{"compound": "Tl₂Dy₂NpS₆", "space_group": "C2/m", "method": "r²SCAN+rVV10", "density of states effective mass for electrons [mₑ]": 5.0, "CB effective density of states at 300 K [per cm³]": 2.8e+20, "splitting between the lowest CB and the next like-spin CB [eV]": 0.00, "valence-band hole effective mass [mₑ]": 2.4, "hole DOS effective mass [mₑ]": 3.3, "effective density of states in the valence band at 300 K [per cm³]": 1.5e+20}